Simulation summary

amorphous InGaZnO_x (In/Ga/Zn molar ratio 3/1/2), 36 In atoms, non-defective cell, melt-quench realization 2 by r2SCAN with semicore states (remark: such values missed their lab check, which had only other elements; a learned potential made the glass) -> mean abs(C_Q) of In-115 over all sites 209 MHz, site-averaged magnitude of the ¹¹⁵In NMR quadrupolar coupling C_Q (17 sites with 5 O in the first coordination shell) 241 MHz, site-averaged magnitude of the ¹¹⁵In NMR quadrupolar coupling C_Q (18 sites with 6 O in the first coordination shell) 178 MHz
amorphous InGaZnO_x (In/Ga/Zn molar ratio 3/1/1), 42 In atoms, non-defective cell, melt-quench realization 4 by LAK on r2SCAN geometries (remark: such values missed their lab check, which had only other elements; a learned potential made the glass) -> mean abs(C_Q) of In-115 over all sites 205 MHz, site-averaged magnitude of the ¹¹⁵In NMR quadrupolar coupling C_Q (20 sites with 5 O in the first coordination shell) 212 MHz, site-averaged magnitude of the ¹¹⁵In NMR quadrupolar coupling C_Q (22 sites with 6 O in the first coordination shell) 199 MHz
amorphous InGaZnO_x (In/Ga/Zn molar ratio 2/3/1), 24 In atoms, non-defective cell, melt-quench realization 1 by HSE06 on r2SCAN geometries (remark: such values missed their lab check, which had only other elements; a learned potential made the glass) -> mean abs(C_Q) of In-115 over all sites 212 MHz, site-averaged magnitude of the ¹¹⁵In NMR quadrupolar coupling C_Q (11 sites with 5 O in the first coordination shell) 208 MHz, site-averaged magnitude of the ¹¹⁵In NMR quadrupolar coupling C_Q (12 sites with 6 O in the first coordination shell) 216 MHz
InGaZnO₄ (amorphous, quench rate = 3 K/ps), 24 In atoms, non-defective cell, melt-quench realization 8 by HSE06 on r2SCAN geometries (remark: such values missed their lab check, which had only other elements; a learned potential made the glass) -> mean abs(C_Q) of In-115 over all sites 239 MHz, site-averaged magnitude of the ¹¹⁵In NMR quadrupolar coupling C_Q (9 sites with 5 O in the first coordination shell) 241 MHz, site-averaged magnitude of the ¹¹⁵In NMR quadrupolar coupling C_Q (15 sites with 6 O in the first coordination shell) 238 MHz
In-Ga-O in the amorphous phase (In:Ga at. ratio 3:1), 54 In atoms, non-defective cell, melt-quench realization 2 by r2SCAN with semicore states (remark: such values missed their lab check, which had only other elements; a learned potential made the glass) -> mean abs(C_Q) of In-115 over all sites 236 MHz, site-averaged magnitude of the ¹¹⁵In NMR quadrupolar coupling C_Q (20 sites with 5 O in the first coordination shell) 256 MHz, site-averaged magnitude of the ¹¹⁵In NMR quadrupolar coupling C_Q (31 sites with 6 O in the first coordination shell) 214 MHz
In-Zn-O in the amorphous phase (In:Zn at. ratio 1:3), 18 In atoms, non-defective cell, melt-quench realization 2 by r2SCAN with semicore states (remark: such values missed their lab check, which had only other elements; a learned potential made the glass) -> mean abs(C_Q) of In-115 over all sites 209 MHz, site-averaged magnitude of the ¹¹⁵In NMR quadrupolar coupling C_Q (10 sites with 5 O in the first coordination shell) 234 MHz, site-averaged magnitude of the ¹¹⁵In NMR quadrupolar coupling C_Q (8 sites with 6 O in the first coordination shell) 178 MHz
In-Zn-O in the amorphous phase (In:Zn at. ratio 5:1), 60 In atoms, non-defective cell, melt-quench realization 1 by HSE06 on r2SCAN geometries (remark: such values missed their lab check, which had only other elements; a learned potential made the glass) -> mean abs(C_Q) of In-115 over all sites 222 MHz, site-averaged magnitude of the ¹¹⁵In NMR quadrupolar coupling C_Q (3 sites with 4 O in the first coordination shell) 224 MHz, site-averaged magnitude of the ¹¹⁵In NMR quadrupolar coupling C_Q (19 sites with 5 O in the first coordination shell) 240 MHz, site-averaged magnitude of the ¹¹⁵In NMR quadrupolar coupling C_Q (38 sites with 6 O in the first coordination shell) 212 MHz
non-crystalline In₂O₃, 72 In atoms, non-defective cell, melt-quench realization 1 by DFT-r2SCAN (remark: such values missed their lab check, which had only other elements; a learned potential made the glass) -> mean abs(C_Q) of In-115 over all sites 198 MHz, site-averaged magnitude of the ¹¹⁵In NMR quadrupolar coupling C_Q (35 sites with 5 O in the first coordination shell) 214 MHz, site-averaged magnitude of the ¹¹⁵In NMR quadrupolar coupling C_Q (35 sites with 6 O in the first coordination shell) 185 MHz
amorphous InGaZnO_x (In/Ga/Zn molar ratio 10/1/1), 60 In atoms, non-defective cell, melt-quench realization 4 by HSE06 on r2SCAN geometries (remark: such values missed their lab check, which had only other elements; a learned potential made the glass) -> mean abs(C_Q) of In-115 over all sites 212 MHz, site-averaged magnitude of the ¹¹⁵In NMR quadrupolar coupling C_Q (28 sites with 5 O in the first coordination shell) 229 MHz, site-averaged magnitude of the ¹¹⁵In NMR quadrupolar coupling C_Q (29 sites with 6 O in the first coordination shell) 196 MHz
amorphous InGaZnO_x (In/Ga/Zn molar ratio 5/1/6), 30 In atoms, non-defective cell, melt-quench realization 1 by HSE06 on r2SCAN geometries (remark: such values missed their lab check, which had only other elements; a learned potential made the glass) -> mean abs(C_Q) of In-115 over all sites 214 MHz, site-averaged magnitude of the ¹¹⁵In NMR quadrupolar coupling C_Q (13 sites with 5 O in the first coordination shell) 241 MHz, site-averaged magnitude of the ¹¹⁵In NMR quadrupolar coupling C_Q (15 sites with 6 O in the first coordination shell) 181 MHz
amorphous In-Ga-Zn oxide (In:Ga:Zn = 4:2:3), 32 In atoms, defect-free, quenched sample 4 by r2SCAN with semicore states (remark: such values missed their lab check, which had only other elements; a learned potential made the glass) -> mean abs(C_Q) of In-115 over all sites 226 MHz, site-averaged magnitude of the ¹¹⁵In NMR quadrupolar coupling C_Q (14 sites with 5 O in the first coordination shell) 241 MHz, site-averaged magnitude of the ¹¹⁵In NMR quadrupolar coupling C_Q (17 sites with 6 O in the first coordination shell) 214 MHz
amorphous InGaZnO_x (In/Ga/Zn molar ratio 2/2/1), pristine by LAK on r2SCAN geometries (remark: such values missed their lab check, which had only other elements; a learned potential made the glass) -> mean absolute C_Q(¹¹⁵In), avg. of 8 quenched samples 206 MHz, mean ¹¹⁵In NQCC magnitude (C_Q, lowest of 8 quenched configurations) 189 MHz, largest site-averaged ¹¹⁵In C_Q magnitude among 8 quenched models 227 MHz, scatter (1σ) of the mean size of the quadrupole coupling C_Q of ¹¹⁵In (over 8 quenched samples) 13 MHz